{"formula": "underdense amorphous InGaZnO4 of density 5.53 g/cm³", "case": "O atom (bonded to 1 In and 1 Ga at 1.80 to 2.01 Å), defect-free, quenched sample 4", "xc": "r²SCAN", "remark": "such values missed their lab check; a learned potential made the glass", "quadrupole coupling C_Q of ¹⁷O [MHz]": 5.58, "field-gradient asymmetry η": 0.36}